DFT results

CGaV2(11-20) slab (R3m), film thickness 5.8 Å by TM => magnetization M 0.21 μB/atom
Se4V3(010) slab (C2/m), film thickness 8.3 Å by GGA-PBEsol (remark: not the ground state; doubtful) => magnetization M 0.59 μB/atom